First-principles data

Task: estimate the r2SCAN on HSE06 geometries result for Zn replacing Al next to Cu in an interstitial position in alpha-Al$_2$O$_3$ (charge +1, spin 1/2, about C1 symmetry, nucleus: O with 4 Al at 1.93 to 2.08 Å and 1 Cu at 1.96 Å, 1.96 Å from the atom with the most spin) (remark: in a test radical the isotropic part was over 25% off the all-electron value).
Answer: ¹⁷O hyperfine coupling (A$_{xx}$ + A$_{yy}$ + A$_{zz}$)/3 -36.9 MHz and electron–nuclear dipolar coupling constant T for ¹⁷O (A∥ = A$_{iso}$ + 2T) -16.7 MHz

Q: What does PBEsol on HSE06 geometries give for C replacing O next to Ti replacing Hf in monoclinic HfO$_2$ in P2$_1$/c, #14 (charge +1, spin 1/2, on the O site with 3 Hf at a mean 2.08 Å, about C1 symmetry, nucleus: O with 3 Hf at 2.03 to 2.13 Å, 2.82 Å from the atom with the most spin) (remark: this charge is never the stable one)?
A: The ¹⁷O hyperfine coupling (A$_{xx}$ + A$_{yy}$ + A$_{zz}$)/3 is -14.6 MHz, the electron–nuclear dipolar coupling constant T for ¹⁷O (A∥ = A$_{iso}$ + 2T) is -4.80 MHz, the quadrupolar coupling constant χ of oxygen-17 is 0.70 MHz and the spin density integrated over the atom's Voronoi cell is 0.036 electrons.